According to r2SCAN+rVV10, rhombohedral KIn₂Cu₃P₂ (R3̄m) has a volume of 19.6 Å³ per atom.
According to HSEsol+SOC, hexagonal YPd₂Al (P6₃/mmc) has a calculated band gap of 0.00 eV.
According to DFT (PBEsol), cubic ZnPd₂Cu (Fm3̄m) (under biaxial strain of -1.6% in the (110) plane) (remark: without LO-TO splitting) has a highest zone-center phonon frequency of 244 cm⁻¹.
According to r2SCAN+D3(BJ)-ATM, orthorhombic MgLaNO (Pmc2₁) (remark: without LO-TO splitting) has a highest zone-center phonon frequency of 543 cm⁻¹.
According to DFT (PBEsol), Al2ZrO5 (Cmcm) (remark: doubtful: two programs disagree under PBEsol) has a static dielectric constant of 35.7.
As measured, unstrained CdSiP2 (chalcopyrite, I-42d) has a band gap of 2.2 eV (0 K). At the DD-PBE0 level, tetragonal cadmium silicon diphosphide (CdSiP₂) (I4̄2d) (+1.5% axial strain in the [100] direction) shows a calculated band gap of 1.85 eV.
According to HSE06 hybrid DFT, tetragonal W₃Fe₅ (P4/mmm) (pressure: 4.5 GPa) has a net magnetic moment of 1.39 μB per atom.
At the r2SCAN meta-GGA level, cubic La₂InSi (Fm3̄m) shows a volume of 28.3 Å³ per atom.